Computed values

| Crystal | Symmetry | Functional | Remark | Enthalpy of mixing ΔH_mix from the P4mm end members Cu₂Sb₂O₂SSe and Cu₂La₂O₂SSe [meV/atom] |
|---|---|---|---|---|
| Cu₄La₃SbO₄S₂Se₂ | I4mm | B3PW91 | doubtful: it includes the strain energy of another functional's geometry | -28.97 |